crystal; space group; method; remark; average electron effective mass [mₑ]
Mg2ZnCdTe4; Pm; PBEsol+D3(BJ); -; 0.12
Sr6GeO8; Fm-3m; GGA-PBEsol; -; 0.38
ordered Cd0.25Zn0.75Te0.5S0.5; Amm2; r²SCAN; -; 0.15
Ca2HfZrN4; P2/m; MS-PBEl; doubtful; 0.30